Relaxed structures from a DFT study of an O vacancy holding one H in amorphous In-Ga-Zn oxide (In:Ga:Zn = 3:1:2)

They can include metastable forms and reference structures, such as a clean host or a free molecule. Learned potentials proposed many of the starting structures, and made any amorphous part.

A periodic cell (Ga12HIn36O95Zn24, charge +1), relaxed in r2SCAN:
168
Lattice="12.8884 0 0 0 12.8884 0 0 0 12.8884" pbc="T T T"
Ga 8.326 11.428 0.019
In 10.499 2.104 0.052
In 9.136 5.137 0.201
In 0.516 12.333 0.204
O 10.533 6.929 0.341
O 9.761 10.309 0.286
O 9.099 0.338 0.384
O 4.328 2.769 0.467
In 6.452 3.043 0.534
O 12.64 9.834 0.494
O 8.586 2.863 0.817
O 0.494 7.215 1.13
O 4.786 10.437 1.121
O 1.936 0.965 1.173
In 0.383 2.464 1.416
O 7.953 7.58 1.431
Ga 5.598 12.285 1.407
O 0.288 4.565 1.475
In 1.453 9.114 1.538
In 6.413 9.121 1.457
Zn 11.19 10.732 1.491
O 5.053 7.37 1.595
O 7.307 11.401 1.627
Zn 6.516 6.03 1.663
Ga 8.391 1.363 1.935
O 6.527 1.13 1.984
In 11.764 6.077 1.998
O 12.34 12.364 1.989
O 11.194 2.264 2.181
O 9.799 5.197 2.215
O 2.12 11.035 2.233
Zn 4.183 3.548 2.349
O 6.027 4.213 2.261
O 3.044 5.051 2.651
Zn 2.881 0.96 2.913
O 4.525 12.44 2.97
O 2.796 8.501 3.101
In 3.974 10.35 3.146
Zn 11.088 0.478 3.232
O 9.149 0.382 3.287
O 1.19 2.497 3.323
In 9.033 6.986 3.258
O 11.046 7.579 3.279
O 10.456 10.936 3.279
O 6.014 9.674 3.416
In 8.394 11.088 3.447
O 8.333 2.961 3.577
In 3.836 6.701 3.556
In 0.731 11.732 3.63
In 10.312 3.729 3.702
In 1.302 4.622 3.688
O 7.076 6.346 3.703
O 0.152 9.705 3.706
O 4.139 2.205 3.809
In 5.762 0.828 4.043
O 12.129 4.914 3.962
O 8.711 9 4.218
In 6.884 4.24 4.264
In 11.007 9.346 4.464
O 2.166 0.214 4.747
O 1.768 6.53 4.678
O 12.364 0.139 4.838
In 6.697 8.304 4.764
O 7.29 12.2 4.796
Zn 8.536 1.453 4.886
In 1.499 8.698 4.903
O 9.751 5.702 5.027
Zn 11.576 6.413 5.041
O 5.036 4.641 5.071
In 0.861 1.874 5.245
O 10.318 2.207 5.234
O 3.493 10.217 5.21
O 4.731 7.421 5.319
O 6.699 1.949 5.55
Zn 3.751 3.277 5.56
O 1.864 3.8 5.65
O 12.051 8.05 5.873
O 1.1 10.811 6.236
In 3.086 11.957 6.244
O 7.222 7.201 6.423
O 6.357 9.71 6.419
Ga 6.635 11.493 6.372
O 5.158 12.625 6.41
Zn 4.195 8.908 6.488
O 10.713 10.437 6.493
O 7.513 4.612 6.627
Zn 8.833 6.167 6.604
In 5.638 5.796 6.74
In 2.091 6 6.668
In 12.269 11.908 6.694
O 2.186 8.185 6.839
Ga 10.855 2.117 6.95
O 12.698 2.43 6.981
Ga 5.69 1.46 7.055
O 3.924 1.988 7.102
Zn 10.927 8.559 7.373
Zn 9.54 11.67 7.448
O 3.797 5.254 7.504
O 10.838 0.352 7.558
O 7.714 11.992 7.772
O 0.476 5.496 7.855
O 9.804 3.123 8.05
In 7.088 8.471 8.039
In 1.034 9.51 7.983
Ga 8.018 3.612 8.053
O 9.307 7.696 8.064
Ga 0.474 3.694 8.181
O 6.693 2.349 8.351
O 4.61 9.104 8.396
O 3.027 11.989 8.381
O 12.882 11.305 8.714
O 6.117 6.631 8.807
O 12.275 8.532 8.845
In 3.118 1.27 8.944
O 2.066 3.171 9.047
Zn 3.28 4.764 9.312
Ga 3.748 10.475 9.293
Zn 12.67 6.502 9.394
Zn 4.421 7.391 9.406
O 9.977 11.475 9.444
H 12.845 1.024 9.502
O 10.854 5.873 9.594
Zn 8.008 11.284 9.623
O 12.307 3.476 9.68
O 8.08 4.358 9.749
O 7.524 9.455 9.712
In 11.227 0.305 9.819
O 4.971 1 9.787
O 2.77 6.601 9.756
Ga 9.717 7.24 9.848
O 2.115 9.693 9.77
Ga 5.904 2.578 10.043
In 10.269 3.896 10.062
In 11.515 10.218 10.086
Zn 1.254 11.815 10.291
O 4.931 4.146 10.397
In 6.699 5.757 10.7
O 2.192 0.899 10.806
O 10 1.695 10.773
O 4.771 10.739 10.784
In 0.727 2.417 10.882
Zn 2.092 8.035 10.878
O 10.542 8.601 10.964
Zn 6.135 9.297 11.028
Zn 5.587 12.57 11.063
O 0.462 6.911 11.233
O 8.468 6.881 11.155
O 12.214 11.851 11.246
O 7.538 12.156 11.293
O 5.332 7.519 11.365
Zn 8.326 1.058 11.47
O 6.797 2.159 11.551
Zn 3.733 4.029 12.035
O 1.972 11.423 12.033
O 1.772 3.665 12.114
O 10.592 4.066 12.137
In 12.085 8.054 12.435
O 12.52 1.522 12.544
O 7.295 9.669 12.518
Zn 3.616 10.701 12.517
Zn 3.268 1.144 12.626
In 8.992 8.389 12.611
O 7.042 5.097 12.735
O 3.344 5.789 12.673
O 2.821 8.653 12.663
In 1.308 5.59 12.822
Ga 4.173 7.37 12.837
O 4.755 12.806 12.767

A periodic cell (Ga12HIn36O95Zn24, charge +1), relaxed in HSE06:
168
Lattice="12.8884 0 0 0 12.8884 0 0 0 12.8884" pbc="T T T"
In 10.498 2.125 0.061
In 9.164 5.199 0.174
In 0.506 12.387 0.2
O 10.535 6.946 0.322
O 9.748 10.284 0.256
O 9.128 0.26 0.354
O 4.362 2.78 0.455
O 12.627 9.82 0.5
In 6.495 3.042 0.554
O 8.596 2.768 0.871
O 0.497 7.221 1.099
O 4.774 10.431 1.132
O 1.931 1.008 1.189
O 0.309 4.567 1.423
O 7.955 7.589 1.413
In 6.393 9.105 1.446
Ga 5.579 12.256 1.41
In 0.356 2.473 1.466
In 1.46 9.136 1.491
Zn 11.171 10.741 1.465
Zn 6.514 6.04 1.643
O 5.042 7.377 1.596
O 7.306 11.395 1.614
Ga 8.382 1.196 1.851
O 6.523 1.091 1.977
In 11.791 6.088 1.977
O 12.33 12.373 1.977
O 11.194 2.265 2.183
O 9.827 5.219 2.178
Zn 4.197 3.544 2.334
O 6.032 4.224 2.252
O 2.108 11.039 2.252
O 3.088 5.026 2.777
Zn 2.901 0.926 2.924
O 4.521 12.429 2.976
O 2.735 8.528 3.092
Zn 11.066 0.487 3.249
In 9.041 6.996 3.232
O 11.045 7.6 3.239
In 3.96 10.349 3.154
O 10.412 10.937 3.247
O 9.113 0.409 3.326
O 1.167 2.524 3.357
O 5.975 9.617 3.396
In 8.366 11.055 3.443
In 3.802 6.774 3.495
In 0.717 11.747 3.618
O 8.345 3.096 3.664
In 10.315 3.768 3.683
In 1.31 4.629 3.717
O 7.085 6.37 3.677
O 4.172 2.176 3.79
O 0.119 9.755 3.751
O 12.139 4.939 3.916
In 5.794 0.799 4.031
In 6.867 4.311 4.244
O 8.694 8.99 4.202
In 10.984 9.361 4.438
O 1.716 6.551 4.674
O 7.179 12.09 4.734
O 12.37 0.135 4.837
O 2.161 0.223 4.77
In 6.68 8.283 4.759
Zn 8.562 1.573 4.876
In 1.441 8.7 4.904
O 9.755 5.743 5.001
Zn 11.572 6.44 4.994
O 10.375 2.245 5.22
O 5.104 4.542 5.213
O 3.486 10.221 5.207
In 0.86 1.873 5.255
O 4.715 7.389 5.267
Zn 3.765 3.193 5.523
O 6.732 1.842 5.572
O 1.904 3.812 5.663
O 12.021 8.073 5.841
In 3.086 11.946 6.25
O 1.107 10.833 6.269
O 7.207 7.179 6.41
O 6.351 9.667 6.426
Ga 6.609 11.452 6.359
Zn 4.166 8.866 6.455
O 10.706 10.459 6.467
O 5.147 12.584 6.476
In 2.1 5.997 6.631
Zn 8.833 6.152 6.594
O 7.552 4.616 6.711
In 12.267 11.9 6.688
In 5.673 5.761 6.792
O 2.137 8.192 6.823
Ga 10.875 2.126 6.945
O 12.715 2.45 6.972
Ga 5.718 1.419 7.076
O 3.963 1.977 7.126
Zn 10.917 8.586 7.351
Zn 9.549 11.706 7.437
O 10.861 0.361 7.542
O 3.804 5.502 7.615
O 7.714 11.964 7.733
O 0.536 5.495 7.879
In 7.106 8.446 8.025
In 1.025 9.527 7.985
O 9.817 3.09 8.072
Ga 8.032 3.583 8.104
O 9.31 7.704 8.062
Ga 0.494 3.693 8.187
O 6.706 2.317 8.385
O 4.552 9.072 8.375
O 3.025 11.986 8.385
O 12.86 11.307 8.717
O 6.161 6.637 8.83
O 12.263 8.552 8.821
In 3.131 1.257 8.948
O 2.089 3.152 9.012
Zn 3.248 4.754 9.342
Zn 4.398 7.326 9.322
Ga 3.738 10.458 9.277
Zn 12.66 6.518 9.378
O 9.976 11.495 9.435
H 12.836 1.028 9.488
O 10.852 5.869 9.583
Zn 8.003 11.275 9.591
O 12.322 3.469 9.681
O 7.491 9.457 9.685
In 11.232 0.311 9.821
O 4.952 1.02 9.841
O 8.102 4.335 9.791
Ga 9.731 7.246 9.837
O 2.096 9.706 9.766
O 2.835 6.556 9.973
Ga 5.914 2.576 10.075
In 10.289 3.893 10.063
In 11.502 10.235 10.072
Zn 1.241 11.822 10.308
O 4.965 4.157 10.408
In 6.716 5.755 10.71
O 2.171 0.897 10.796
O 10.019 1.683 10.799
O 4.757 10.722 10.768
In 0.738 2.425 10.887
Zn 2.079 8.072 10.889
O 10.549 8.612 10.944
Zn 6.118 9.264 11.009
Zn 5.578 12.551 11.068
O 0.44 6.947 11.222
O 8.489 6.88 11.152
O 12.203 11.857 11.247
O 7.529 12.141 11.273
O 5.364 7.485 11.403
Zn 8.335 1.035 11.463
O 6.818 2.152 11.576
O 1.816 3.754 11.968
Zn 3.771 4.082 12.052
O 10.559 4.063 12.133
O 1.94 11.425 12.067
In 12.074 8.069 12.43
O 7.274 9.654 12.513
Zn 3.616 10.73 12.509
Zn 3.281 1.166 12.644
O 12.531 1.567 12.562
In 8.981 8.389 12.596
O 7.091 5.084 12.744
O 2.83 8.66 12.668
In 1.306 5.608 12.766
O 3.344 5.772 12.848
Ga 4.166 7.358 12.823
O 4.731 12.778 12.772
Ga 8.302 11.38 12.875
